Relaxed structures from a DFT study of interstitial H near the interface of HfSiO4 on Si(001)

They can include metastable forms and reference structures, such as a clean host or a free molecule. Learned potentials proposed many of the starting structures, and made any amorphous part.

A periodic cell (H5Hf19O88Si123, net moment 1 μB), relaxed in r2SCAN:
235
Lattice="10.8885 0 0 0 10.8885 0 -1.2979 0.0441 32.6726" pbc="T T T"
O 9.262 1.446 0.144
O 1.234 3.951 0.066
O 3.654 6.86 0.115
H 7.754 5.863 0.197
Si 4.843 5.757 0.401
Si 0.262 5.224 0.458
Si 5.614 10.277 0.455
Si 8.12 2.519 0.634
Si 7.465 8.759 0.57
Si 10.365 0.366 0.702
Si 2.564 7.936 0.725
Si 2.314 2.905 0.751
Si 6.902 6.58 1.223
Si 6.49 1.268 1.77
Si 9.366 4.171 1.763
Si 3.861 4.181 1.916
Si 3.843 9.551 1.854
Si 9.201 9.605 1.903
Si 1.073 1.427 2.041
Si 1.113 6.74 2.055
Si 7.931 5.508 3.097
Si 2.482 0.018 3.245
Si 5.206 2.714 3.157
Si 10.574 8.194 3.222
Si 7.868 0.062 3.29
Si 10.617 2.843 3.302
Si 5.099 8.238 3.335
Si 2.513 5.45 3.389
Si 6.574 4.124 4.495
Si 3.825 1.41 4.583
Si 9.242 1.448 4.615
Si 9.21 6.846 4.573
Si 1.092 9.544 4.575
Si 6.526 9.564 4.634
Si 1.098 4.12 4.696
Si 3.836 6.845 4.701
Si 10.623 0.048 5.929
Si 5.159 0.052 5.973
Si 2.461 2.73 5.993
Si 7.892 2.803 5.955
Si 5.23 5.451 5.95
Si 10.588 5.508 5.967
Si 2.432 8.218 5.994
Si 7.879 8.189 5.975
Si 1.087 1.374 7.343
Si 6.534 1.423 7.307
Si 3.835 4.115 7.309
Si 9.251 4.138 7.342
Si 1.063 6.854 7.329
Si 3.802 9.579 7.347
Si 9.262 9.571 7.293
Si 6.542 6.82 7.354
Si 7.892 0.038 8.646
Si 2.451 5.484 8.647
Si 2.442 0.032 8.724
Si -0.276 2.756 8.69
Si 5.183 2.769 8.678
Si 7.901 5.476 8.729
Si -0.284 8.219 8.677
Si 5.162 8.195 8.697
Si 3.835 1.416 10.037
Si 9.224 1.387 10.032
Si 1.113 4.128 10.026
Si 3.779 6.832 10.049
Si 6.55 9.567 10.037
Si 6.519 4.111 10.076
Si 9.261 6.867 10.056
Si 1.072 9.542 10.066
Si -0.313 0.019 11.383
Si 5.191 0.05 11.389
Si 7.856 2.714 11.426
Si 2.5 2.794 11.389
Si -0.246 5.501 11.377
Si 5.145 5.486 11.414
Si 2.426 8.179 11.438
Si 7.892 8.206 11.427
Si 1.109 1.392 12.634
Si 9.253 4.129 12.668
Si 3.836 9.57 12.724
Si 3.834 4.134 12.833
Si 1.073 6.817 12.831
Si 6.498 6.846 12.77
Si 9.236 9.571 12.807
Si 6.493 1.367 12.852
Si -0.226 2.767 13.932
Si 2.443 0.053 14.008
Si 7.856 5.412 14.046
Si 5.17 8.257 14.147
Si 5.154 2.756 14.246
Si 2.47 5.484 14.21
Si -0.319 8.185 14.171
Si 7.852 10.875 14.217
Si 9.321 1.46 15.298
Si 1.056 4.045 15.425
Si 9.088 6.833 15.438
Si 1.153 9.577 15.407
Si 3.667 1.389 15.512
Si 6.605 4.085 15.579
Si 3.857 6.881 15.554
Si 6.523 9.506 15.691
Si -0.129 0.205 16.613
Si -0.501 5.309 16.587
Si 5.623 5.884 16.718
Si 8.357 2.975 16.798
Si 2.733 8.533 16.827
Si 4.894 10.795 16.829
Si 2.012 2.454 16.896
Si 7.319 7.553 16.89
O 9.36 4.21 17.256
O 0.897 1.283 17.387
O 3.846 9.643 17.529
H 9.978 10.342 17.625
O 0.32 6.189 17.675
O 5.348 0.823 18.116
O 8.196 2.045 18.099
H 5.251 5.53 18.11
O 2.063 8.215 18.288
O 2.373 2.992 18.378
O 7.618 7.544 18.504
Hf 0.565 7.174 19.317
O 3.131 0.642 19.617
Si 4.764 0.999 19.609
O -0.335 0.453 19.839
O 9.891 8.566 19.774
Hf 3.177 9.415 19.896
Hf 8.816 1.723 19.959
Hf 1.495 2.095 19.976
O 9.794 5.887 20.005
O -0.136 3.261 20.143
O 4.138 7.731 20.091
O 5.069 2.447 20.23
O 4.309 5.044 20.246
O 7.486 0.387 20.301
O 1.924 6.255 20.328
O 1.249 9.218 20.342
O 8.301 3.64 20.446
Hf 8.223 7.29 20.368
Si -0.252 9.845 20.51
O 5.178 10.535 20.474
Si 9.693 4.389 20.717
Si 3.497 6.369 20.735
Si 4.216 3.618 21.004
O 2.677 3.166 21.094
O 7.576 8.987 21.274
Si 6.599 10.361 21.442
O 7.021 6.223 21.654
O 1.364 0.944 21.887
O 9.312 1.66 22.108
O 3.145 9.753 22.054
O -0.65 9.903 22.072
O 9.936 4.729 22.293
O 3.604 6.566 22.316
O 9.271 7.358 22.349
O 4.88 3.878 22.494
O 5.712 9.241 22.609
Si 2.643 0.289 22.714
O 6.892 0.567 22.654
O 3.818 1.342 22.908
Si 7.999 1.665 23.124
Si 9.636 6.031 23.222
Hf 7.321 8 23.197
Hf -0.204 0.392 23.318
Hf 6.527 5.037 23.322
Hf 4.108 8.188 23.327
O 7.314 3.107 23.367
O 5.714 6.961 23.903
O 2.056 7.987 24.017
O 8.224 5.895 24.053
O 1.831 10.897 24.105
Hf 4.556 2.671 24.186
O 0.018 6.179 24.184
O 8.883 0.989 24.353
O 7.815 9.134 24.663
Si 1.323 6.809 24.876
O 5.661 1.297 25.008
O -0.256 10.011 24.953
O 5.596 4.377 25.156
O 2.419 5.649 25.194
O 3.949 9.202 25.168
O 2.983 3.095 25.304
Hf 1.723 9.421 25.726
Hf 8.841 10.311 25.799
Si 2.499 4.369 26.183
O 0.951 7.663 26.202
Si 5.888 1.092 26.572
Si 4.507 9.267 26.693
O 7.42 0.665 26.916
O 9.805 1.159 26.95
O 1.039 4.254 26.907
O 5.642 8.173 27.067
O 5.027 10.734 27.078
Hf 5.692 4.418 27.196
O 1.165 10.595 27.229
O 5.608 2.489 27.296
O 3.56 4.587 27.42
O 8.96 9.158 27.405
O 3.142 9.093 27.529
O 7.606 4.713 27.715
Si 0.176 0.753 27.822
O 1.102 1.995 28.381
O 5.163 6.131 28.613
Si 5.779 7.637 28.618
Hf 8.376 1.087 28.677
Hf 0.567 4.082 28.754
O 9.539 3.2 28.87
Si 8.447 8.879 28.904
Si 8.62 4.595 28.97
O -0.951 5.605 29.043
O 7.362 7.662 28.998
O 3.51 0.83 29.059
O -0.622 0.292 29.191
O 5.23 3.8 29.539
O 7.808 10.254 29.461
Si 2.279 1.681 29.566
O 1.583 5.71 29.6
O 4.882 8.542 29.594
Hf 3.64 5.021 29.65
Hf 3.333 9.765 29.673
O 7.15 2.067 29.787
O -1.112 8.502 29.825
O 2.372 3.297 29.864
O 1.596 8.768 29.916
O 7.7 4.55 30.313
Si 6.527 3.398 30.426
Hf 0.153 7.005 30.379
O 1.547 0.667 30.608
Hf 0.176 10.089 30.742
O 3.862 5.329 31.537
O 3.831 10.266 31.575
O -0.956 6.088 31.718
H 6.641 8.672 31.835
O 6.114 3.193 31.968
O 0.414 8.406 32.053
O -1.043 10.776 32.065
H 1.732 2.246 32.339

A periodic cell (H5Hf19O88Si123, charge +1), relaxed in r2SCAN:
235
Lattice="10.8885 0 0 0 10.8885 0 -1.2979 0.0441 32.6726" pbc="T T T"
O 1.216 3.945 0.038
O 9.201 1.491 0.114
Si 0.281 5.244 0.432
Si 5.624 10.237 0.42
Si 4.828 5.741 0.459
Si 7.434 8.652 0.604
Si 10.316 0.38 0.651
Si 2.283 2.894 0.739
Si 2.598 7.905 0.691
Si 8.12 2.517 0.772
Si 6.438 1.238 1.771
Si 9.357 4.236 1.754
Si 6.45 6.881 1.789
Si 3.852 9.526 1.841
Si 3.821 4.157 1.932
Si 9.181 9.591 1.858
Si 1.027 1.419 2.014
Si 1.13 6.738 2.042
Si 7.883 5.512 3.102
Si 5.178 2.7 3.169
Si 10.569 8.193 3.192
Si 2.456 10.888 3.204
Si 7.854 0.037 3.274
Si 10.587 2.849 3.29
Si 5.126 8.157 3.28
Si 2.495 5.443 3.403
Si 6.563 4.098 4.505
Si 3.79 1.384 4.571
Si 9.22 1.436 4.6
Si 9.202 6.844 4.556
Si 1.08 9.535 4.56
Si 6.497 9.544 4.618
Si 1.074 4.111 4.694
Si 3.822 6.841 4.702
Si 10.612 0.041 5.912
Si 5.215 5.44 5.947
Si 5.138 0.032 5.956
Si 2.439 2.715 5.983
Si 7.876 2.779 5.957
Si 10.569 5.504 5.96
Si 2.42 8.21 5.985
Si 7.867 8.184 5.96
Si 1.069 1.364 7.338
Si 6.511 1.401 7.298
Si 3.819 4.101 7.299
Si 9.235 4.128 7.335
Si 1.05 6.847 7.319
Si 6.532 6.812 7.344
Si 3.784 9.57 7.344
Si 9.25 9.565 7.28
Si 7.878 0.026 8.638
Si 2.439 5.474 8.637
Si 2.428 0.025 8.718
Si -0.29 2.75 8.683
Si 5.168 2.756 8.669
Si 7.887 5.469 8.721
Si -0.296 8.213 8.667
Si 5.15 8.187 8.688
Si 3.821 1.408 10.034
Si 9.21 1.38 10.024
Si 1.102 4.121 10.02
Si 3.768 6.823 10.04
Si 9.251 6.861 10.047
Si 6.539 9.557 10.031
Si 6.505 4.101 10.066
Si 1.059 9.535 10.06
Si -0.324 0.014 11.376
Si 5.181 0.044 11.383
Si 7.844 2.709 11.418
Si 2.489 2.789 11.384
Si -0.256 5.496 11.37
Si 5.135 5.478 11.406
Si 2.417 8.173 11.429
Si 7.883 8.199 11.421
Si 1.098 1.387 12.63
Si 9.243 4.123 12.661
Si 3.827 9.564 12.717
Si 6.484 1.362 12.847
Si 3.825 4.129 12.827
Si 1.065 6.813 12.825
Si 6.49 6.838 12.763
Si 9.227 9.567 12.801
Si -0.235 2.763 13.929
Si 2.436 0.048 14.003
Si 7.849 5.407 14.041
Si 5.165 8.253 14.139
Si 5.148 2.753 14.241
Si 2.463 5.482 14.204
Si -0.325 8.183 14.166
Si 7.846 10.873 14.213
Si 9.315 1.457 15.299
Si 1.049 4.043 15.418
Si 9.083 6.829 15.43
Si 1.147 9.574 15.405
Si 3.662 1.386 15.506
Si 3.854 6.878 15.548
Si 6.599 4.082 15.576
Si 6.517 9.502 15.685
Si -0.131 0.205 16.614
Si -0.505 5.308 16.583
Si 5.62 5.882 16.715
Si 8.352 2.976 16.798
Si 2.733 8.531 16.82
Si 4.893 10.796 16.825
Si 2.01 2.453 16.888
Si 7.317 7.551 16.884
O 9.355 4.212 17.253
O 0.897 1.283 17.387
O 3.844 9.645 17.529
H 9.977 10.343 17.629
O 0.316 6.189 17.672
O 5.352 0.822 18.112
O 8.195 2.054 18.106
H 5.246 5.529 18.107
O 2.071 8.21 18.285
O 2.376 2.993 18.37
O 7.626 7.545 18.5
Hf 0.574 7.171 19.311
O 3.141 0.645 19.622
Si 4.774 1.001 19.607
O -0.327 0.459 19.843
O 9.903 8.568 19.775
Hf 3.185 9.415 19.877
Hf 8.825 1.734 19.958
Hf 1.504 2.097 19.964
O 9.802 5.89 20.01
O -0.132 3.26 20.143
O 4.145 7.735 20.097
O 5.081 2.448 20.233
O 4.319 5.049 20.247
O 7.501 0.393 20.311
O 1.931 6.254 20.327
O 1.261 9.225 20.339
Hf 8.24 7.298 20.356
O 8.309 3.645 20.467
Si -0.239 9.849 20.508
O 5.191 10.537 20.473
Si 9.706 4.393 20.723
Si 3.502 6.371 20.734
Si 4.224 3.62 20.999
O 2.686 3.164 21.089
O 7.59 8.988 21.275
Si 6.61 10.362 21.439
O 7.039 6.226 21.655
O 1.374 0.95 21.89
O 9.318 1.666 22.122
O 3.159 9.754 22.055
O -0.637 9.907 22.073
O 9.962 4.733 22.298
O 3.608 6.568 22.318
O 9.286 7.361 22.36
O 4.887 3.885 22.493
O 5.727 9.237 22.608
Si 2.654 0.288 22.709
O 6.898 0.558 22.664
O 3.828 1.341 22.923
Si 7.999 1.661 23.13
Si 9.656 6.032 23.228
Hf 7.337 8 23.192
Hf -0.194 0.403 23.307
Hf 6.545 5.048 23.297
Hf 4.119 8.189 23.318
O 7.29 3.091 23.384
O 5.729 6.954 23.897
O 2.07 7.988 24.029
O 8.241 5.882 24.054
O 1.843 10.896 24.101
Hf 4.591 2.667 24.174
O 0.036 6.173 24.202
O 8.885 0.986 24.362
O 7.825 9.122 24.678
Si 1.337 6.813 24.893
O 5.674 1.3 25.04
O -0.238 10.019 24.959
O 5.623 4.385 25.174
O 2.447 5.667 25.236
O 3.969 9.202 25.175
O 3.047 3.115 25.338
Hf 1.733 9.432 25.708
Hf 8.856 10.307 25.788
Si 2.547 4.382 26.211
O 0.962 7.679 26.212
Si 5.916 1.087 26.597
Si 4.53 9.256 26.696
O 7.451 0.661 26.936
O 1.091 4.261 26.947
O -1.058 1.179 26.96
O 5.644 8.14 27.083
O 5.07 10.715 27.103
Hf 5.722 4.419 27.172
O 1.225 10.638 27.215
O 5.678 2.49 27.342
O 8.985 9.165 27.411
O 3.603 4.598 27.472
O 3.169 9.088 27.544
O 7.634 4.729 27.732
Si 0.215 0.771 27.812
O 1.128 2.011 28.412
Si 5.801 7.633 28.639
Hf 8.42 1.074 28.68
O 5.201 6.116 28.684
Hf 0.617 4.086 28.785
O 9.576 3.218 28.879
Si 8.476 8.88 28.905
Si 8.679 4.622 28.956
O -0.89 5.624 29.04
O 7.387 7.665 29.01
O 3.536 0.833 29.069
O -0.586 0.287 29.176
O 7.839 10.256 29.468
Si 2.31 1.683 29.585
O 5.253 3.771 29.578
O 4.9 8.532 29.616
Hf 3.347 9.755 29.64
Hf 3.683 5.03 29.694
O 1.666 5.712 29.656
O -1.085 8.507 29.83
O 7.216 2.025 29.9
O 2.429 3.299 29.891
O 1.605 8.769 29.915
O 7.75 4.557 30.314
Si 6.603 3.403 30.353
Hf 0.204 7.035 30.38
O 1.564 0.678 30.625
Hf 0.189 10.108 30.75
O 3.84 10.259 31.547
O 4.079 5.173 31.681
O -0.931 6.112 31.699
H 6.562 8.288 31.91
O 6.07 3.311 31.973
O -1.1 10.822 31.998
H 5.298 3.944 32.084
O 0.42 8.434 32.058
H 1.721 2.246 32.333
O 2.337 6.839 32.657

A periodic cell (H5Hf19O88Si123, charge +1), relaxed in r2SCAN:
235
Lattice="10.8885 0 0 0 10.8885 0 -1.2979 0.0441 32.6726" pbc="T T T"
O 9.266 1.453 0.147
O 1.227 3.953 0.066
H 7.781 5.852 0.157
O 3.684 6.886 0.166
Si 0.258 5.231 0.44
Si 4.852 5.753 0.386
Si 5.625 10.281 0.45
Si 8.124 2.528 0.626
Si 7.472 8.758 0.568
Si 10.365 0.366 0.693
Si 2.314 2.907 0.735
Si 2.55 7.933 0.722
Si 6.936 6.557 1.177
Si 6.49 1.277 1.76
Si 9.371 4.173 1.768
Si 3.819 9.583 1.836
Si 3.865 4.178 1.901
Si 9.204 9.609 1.9
Si 1.07 1.436 2.029
Si 1.1 6.741 2.05
Si 5.207 2.718 3.149
Si 7.93 5.515 3.102
Si 10.571 8.197 3.22
Si 2.462 0.042 3.268
Si 7.878 0.084 3.273
Si 10.62 2.849 3.305
Si 2.501 5.441 3.364
Si 4.938 8.423 3.503
Si 6.577 4.12 4.492
Si 3.829 1.421 4.583
Si 9.25 1.451 4.617
Si 9.216 6.846 4.574
Si 1.083 9.546 4.576
Si 1.105 4.118 4.699
Si 3.83 6.807 4.709
Si 6.574 9.583 4.652
Si 10.622 0.05 5.937
Si 5.142 0.063 5.985
Si 2.465 2.734 6.002
Si 7.898 2.806 5.954
Si 5.248 5.441 5.966
Si 10.59 5.504 5.968
Si 2.428 8.236 6
Si 7.893 8.177 5.995
Si 1.095 1.369 7.346
Si 6.552 1.418 7.307
Si 3.842 4.11 7.318
Si 9.26 4.132 7.346
Si 1.074 6.84 7.328
Si 9.273 9.57 7.303
Si 6.55 6.815 7.367
Si 3.811 9.571 7.357
Si 2.445 0.03 8.733
Si 7.9 0.033 8.655
Si -0.268 2.751 8.695
Si 5.189 2.76 8.68
Si 2.46 5.478 8.656
Si 7.912 5.469 8.735
Si -0.27 8.217 8.679
Si 5.17 8.189 8.708
Si 3.844 1.41 10.042
Si 9.233 1.384 10.037
Si 1.12 4.122 10.031
Si 6.557 9.563 10.043
Si 6.53 4.102 10.078
Si 3.786 6.828 10.056
Si 9.274 6.861 10.057
Si 1.081 9.535 10.072
Si 5.198 0.044 11.396
Si 7.863 2.708 11.431
Si 2.507 2.79 11.393
Si -0.238 5.495 11.382
Si 5.153 5.477 11.416
Si 2.434 8.174 11.445
Si 7.902 8.201 11.428
Si -0.306 10.902 11.388
Si 1.116 1.386 12.636
Si 9.259 4.124 12.671
Si 3.843 9.566 12.73
Si 3.842 4.129 12.836
Si 1.081 6.811 12.835
Si 6.506 6.84 12.77
Si 9.242 9.565 12.81
Si 6.5 1.362 12.856
Si -0.22 2.762 13.935
Si 2.449 0.049 14.013
Si 7.862 5.407 14.049
Si 5.177 8.249 14.15
Si 5.16 2.751 14.249
Si 2.477 5.479 14.214
Si -0.313 8.178 14.173
Si 7.857 10.869 14.219
Si 9.325 1.456 15.298
Si 1.061 4.042 15.425
Si 9.093 6.828 15.438
Si 1.157 9.571 15.406
Si 3.673 1.387 15.514
Si 6.61 4.081 15.58
Si 3.861 6.876 15.557
Si 6.528 9.501 15.691
Si -0.127 0.198 16.612
Si -0.495 5.307 16.59
Si 5.627 5.878 16.72
Si 8.362 2.971 16.8
Si 2.736 8.53 16.831
Si 4.899 10.791 16.829
Si 2.015 2.45 16.897
Si 7.322 7.549 16.89
O 9.366 4.206 17.252
O 0.9 1.278 17.376
O 3.852 9.639 17.517
H 9.98 10.334 17.621
O 0.325 6.191 17.671
O 5.351 0.818 18.114
O 8.198 2.039 18.095
H 5.256 5.521 18.111
O 2.06 8.218 18.286
O 2.371 2.99 18.376
O 7.62 7.543 18.499
Hf 0.563 7.175 19.319
O 3.129 0.641 19.61
Si 4.762 0.998 19.606
O -0.339 0.454 19.836
O 9.887 8.568 19.772
Hf 3.175 9.417 19.908
Hf 8.813 1.723 19.962
Hf 1.494 2.096 19.98
O 9.793 5.888 20.001
O -0.137 3.261 20.142
O 4.138 7.733 20.082
O 5.067 2.448 20.222
O 4.307 5.047 20.237
O 7.481 0.389 20.302
O 1.924 6.259 20.327
O 1.244 9.216 20.342
O 8.3 3.641 20.442
Hf 8.222 7.292 20.368
Si -0.256 9.846 20.509
O 5.173 10.535 20.475
Si 9.692 4.39 20.715
Si 3.498 6.372 20.729
Si 4.216 3.621 20.995
O 2.677 3.168 21.092
O 7.57 8.987 21.274
Si 6.594 10.361 21.443
O 7.018 6.225 21.651
O 1.361 0.944 21.883
O 9.308 1.661 22.108
O 3.14 9.75 22.055
O -0.654 9.906 22.071
O 9.934 4.73 22.29
O 3.606 6.57 22.31
O 9.269 7.359 22.346
O 4.88 3.88 22.484
O 5.707 9.24 22.611
Si 2.638 0.288 22.713
O 6.888 0.565 22.655
O 3.816 1.337 22.902
Si 7.993 1.666 23.123
Si 9.634 6.031 23.22
Hf 7.318 7.998 23.195
Hf -0.209 0.396 23.314
Hf 6.527 5.038 23.311
Hf 4.107 8.184 23.332
O 7.308 3.107 23.366
O 5.711 6.959 23.905
O 8.221 5.895 24.049
O 2.049 7.988 24.015
O 1.825 10.899 24.103
Hf 4.554 2.671 24.17
O 0.012 6.18 24.188
O 8.878 0.989 24.353
O 7.808 9.131 24.665
Si 1.319 6.808 24.875
O 5.661 1.308 25.006
O -0.259 10.011 24.953
O 5.591 4.38 25.15
O 2.419 5.649 25.192
O 3.934 9.2 25.178
O 2.986 3.092 25.297
Hf 1.708 9.423 25.717
Hf 8.833 10.31 25.792
Si 2.498 4.365 26.173
O 0.953 7.662 26.204
Si 5.884 1.099 26.569
Si 4.502 9.276 26.697
O 7.412 0.66 26.914
O 9.799 1.16 26.948
O 1.038 4.247 26.899
O 5.641 8.189 27.076
O 5.012 10.749 27.074
Hf 5.693 4.424 27.174
O 1.158 10.582 27.24
O 5.621 2.497 27.303
O 3.557 4.581 27.418
O 8.951 9.162 27.406
O 3.147 9.095 27.552
O 7.603 4.723 27.707
Si 0.169 0.749 27.818
O 1.1 1.988 28.379
O 5.158 6.132 28.605
Si 5.772 7.639 28.621
Hf 8.366 1.09 28.67
Hf 0.564 4.075 28.742
O 9.534 3.207 28.863
Si 8.434 8.885 28.901
Si 8.615 4.602 28.96
O -0.955 5.613 29.035
O 7.355 7.665 29.007
O 3.509 0.82 29.075
O -0.633 0.298 29.192
O 7.799 10.26 29.464
Si 2.275 1.676 29.565
O 5.223 3.8 29.55
Hf 3.637 5.017 29.626
O 1.577 5.707 29.592
O 4.876 8.532 29.613
Hf 3.321 9.748 29.655
O 7.153 2.069 29.801
O -1.123 8.506 29.823
O 2.366 3.293 29.86
O 1.578 8.757 29.908
O 7.698 4.559 30.308
Hf 0.143 7.003 30.345
Si 6.528 3.405 30.422
O 1.537 0.664 30.61
Hf 0.168 10.087 30.725
O 3.847 5.34 31.524
O 3.811 10.246 31.591
O -0.96 6.097 31.711
H 6.639 8.683 31.83
O 6.121 3.213 31.972
O 0.421 8.401 32.05
O -1.042 10.762 32.07
H 1.728 2.246 32.324

A periodic cell (H5Hf19O88Si123, net moment 1 μB), relaxed in r2SCAN:
235
Lattice="10.8885 0 0 0 10.8885 0 -1.2979 0.0441 32.6726" pbc="T T T"
O 3.657 6.783 -0.003
O 9.238 1.464 0.114
O 1.235 3.943 0.05
Si 5.638 10.243 0.445
Si 0.279 5.226 0.464
Si 4.809 5.765 0.602
Si 7.442 8.652 0.633
Si 10.332 0.368 0.686
Si 8.119 2.529 0.675
Si 2.608 7.896 0.714
Si 2.293 2.891 0.767
Si 6.484 1.245 1.767
Si 9.359 4.197 1.76
Si 6.483 6.886 1.844
Si 3.867 9.518 1.855
Si 9.194 9.583 1.891
Si 1.044 1.411 2.043
Si 3.817 4.136 1.996
Si 1.141 6.726 2.059
Si 7.916 5.49 3.121
Si 5.21 2.676 3.184
Si 10.581 8.183 3.211
Si 2.476 10.88 3.222
Si 7.862 0.037 3.289
Si 10.599 2.846 3.307
Si 5.132 8.157 3.311
Si 2.498 5.445 3.441
Si 6.58 4.089 4.522
Si 3.812 1.373 4.59
Si 9.234 1.431 4.618
Si 9.22 6.832 4.578
Si 1.094 9.529 4.576
Si 6.513 9.543 4.641
Si 1.081 4.101 4.722
Si 3.834 6.837 4.735
Si 10.626 0.037 5.92
Si 5.151 0.028 5.974
Si 2.46 2.704 5.993
Si 7.893 2.772 5.971
Si 5.232 5.432 5.958
Si 10.58 5.5 5.979
Si 2.431 8.209 6.002
Si 7.885 8.175 5.97
Si 1.086 1.357 7.346
Si 6.527 1.397 7.312
Si 3.835 4.093 7.31
Si 1.063 6.843 7.335
Si 9.266 9.559 7.289
Si 9.248 4.123 7.35
Si 6.548 6.806 7.354
Si 3.798 9.567 7.359
Si 7.896 0.021 8.639
Si 2.456 5.469 8.637
Si 2.442 0.023 8.723
Si -0.273 2.744 8.684
Si 5.184 2.751 8.674
Si 7.903 5.466 8.726
Si -0.283 8.21 8.671
Si 5.165 8.18 8.689
Si 3.835 1.405 10.038
Si 9.225 1.376 10.025
Si 1.117 4.118 10.021
Si 3.783 6.818 10.041
Si 6.554 9.552 10.032
Si 6.52 4.098 10.07
Si 9.264 6.859 10.052
Si 1.073 9.531 10.063
Si 5.197 0.04 11.377
Si 7.861 2.705 11.412
Si 2.503 2.786 11.379
Si -0.241 5.493 11.364
Si 5.15 5.477 11.402
Si 2.433 8.168 11.423
Si 7.897 8.197 11.418
Si -0.309 10.9 11.371
Si 1.112 1.384 12.624
Si 9.258 4.121 12.656
Si 3.84 9.562 12.711
Si 6.5 1.359 12.842
Si 3.839 4.126 12.822
Si 1.08 6.811 12.82
Si 6.504 6.838 12.761
Si 9.241 9.566 12.798
Si -0.22 2.761 13.916
Si 2.45 0.047 13.989
Si 7.865 5.407 14.028
Si 5.178 8.254 14.128
Si 5.163 2.749 14.23
Si 2.479 5.481 14.193
Si -0.31 8.183 14.157
Si 7.862 10.873 14.206
Si 9.332 1.459 15.293
Si 1.063 4.042 15.406
Si 9.098 6.829 15.421
Si 1.162 9.58 15.398
Si 3.672 1.384 15.496
Si 3.869 6.878 15.536
Si 6.615 4.081 15.562
Si 6.528 9.501 15.675
Si -0.111 0.212 16.61
Si -0.493 5.303 16.567
Si 5.636 5.881 16.7
Si 8.364 2.979 16.781
Si 2.748 8.53 16.802
Si 4.903 10.795 16.813
Si 2.024 2.458 16.875
Si 7.328 7.551 16.866
O 9.371 4.209 17.251
O 0.911 1.291 17.406
O 3.853 9.646 17.537
H 9.998 10.347 17.625
O 0.326 6.178 17.671
O 5.358 0.825 18.106
O 8.197 2.066 18.101
H 5.265 5.53 18.094
O 2.089 8.203 18.277
O 2.39 3.004 18.361
O 7.632 7.554 18.491
Hf 0.58 7.177 19.291
O 3.144 0.65 19.616
Si 4.777 1.007 19.595
O -0.326 0.472 19.839
O 9.911 8.576 19.767
Hf 3.191 9.418 19.837
Hf 8.825 1.748 19.944
Hf 1.5 2.095 19.929
O 9.802 5.9 20.003
O -0.133 3.266 20.131
O 4.145 7.741 20.116
O 5.08 2.454 20.226
O 4.308 5.056 20.245
O 7.504 0.406 20.305
O 1.923 6.266 20.335
Hf 8.245 7.313 20.337
O 1.27 9.247 20.318
O 8.31 3.656 20.467
Si -0.232 9.86 20.496
O 5.194 10.545 20.465
Si 9.709 4.402 20.712
Si 3.494 6.377 20.741
Si 4.212 3.622 20.985
O 2.679 3.157 21.075
O 7.595 9.001 21.267
Si 6.613 10.374 21.429
O 7.039 6.238 21.639
O 1.37 0.956 21.886
O 3.159 9.76 22.049
O 9.319 1.672 22.12
O -0.63 9.91 22.062
O 9.967 4.742 22.288
O 3.605 6.564 22.326
O 9.286 7.371 22.358
O 4.88 3.889 22.48
O 5.731 9.249 22.601
Si 2.648 0.291 22.701
O 6.896 0.569 22.657
O 3.823 1.343 22.932
Si 7.998 1.673 23.124
Si 9.654 6.038 23.219
Hf 7.34 8.016 23.184
Hf -0.198 0.408 23.299
Hf 6.542 5.064 23.266
Hf 4.115 8.205 23.301
O 7.286 3.104 23.367
O 5.732 6.967 23.882
O 8.238 5.883 24.041
O 2.069 7.99 24.029
O 1.836 10.898 24.095
Hf 4.596 2.676 24.16
O 0.031 6.176 24.198
O 8.879 1.001 24.362
O 7.828 9.133 24.675
Si 1.328 6.821 24.891
O 5.701 1.336 25.037
O -0.248 10.031 24.958
O 5.626 4.407 25.157
O 2.43 5.668 25.244
O 3.968 9.219 25.157
O 3.047 3.119 25.331
Hf 1.729 9.44 25.707
Hf 8.85 10.326 25.793
Si 2.524 4.373 26.202
O 0.951 7.686 26.208
Si 5.907 1.119 26.6
Si 4.522 9.288 26.681
O 7.433 0.677 26.953
O -1.068 1.173 26.976
O 1.082 4.246 26.955
Hf 5.76 4.441 27.142
O 5.666 8.201 27.065
O 5.032 10.76 27.08
O 1.213 10.638 27.213
O 5.643 2.522 27.339
O 8.985 9.186 27.418
O 3.589 4.594 27.467
O 3.168 9.093 27.529
O 7.659 4.718 27.704
Si 0.202 0.759 27.83
O 1.116 2.001 28.424
O 5.212 6.125 28.589
Si 5.812 7.647 28.604
Hf 8.406 1.073 28.702
Hf 0.593 4.074 28.796
O 9.567 3.2 28.894
Si 8.481 8.883 28.912
Si 8.663 4.603 28.968
O -0.901 5.604 29.046
O 7.392 7.663 28.988
O 3.527 0.829 29.076
O -0.589 0.273 29.196
O 7.83 10.248 29.486
Si 2.304 1.679 29.594
O 5.231 3.826 29.644
Hf 3.663 5.026 29.555
O 4.893 8.496 29.605
O 1.661 5.71 29.653
Hf 3.359 9.752 29.668
O 7.172 2.061 29.826
O -1.085 8.498 29.838
O 2.429 3.307 29.867
O 1.619 8.778 29.918
O 7.729 4.565 30.304
Si 6.578 3.401 30.445
Hf 0.189 7.024 30.409
O 1.561 0.692 30.648
Hf 0.201 10.103 30.773
O 3.856 10.243 31.557
O 4.071 5.176 31.732
O -0.929 6.091 31.715
H 4.781 4.509 31.915
H 6.564 8.269 31.94
O 6.115 3.293 31.998
O -1.069 10.787 32.04
O 0.441 8.407 32.058
H 1.753 2.266 32.359
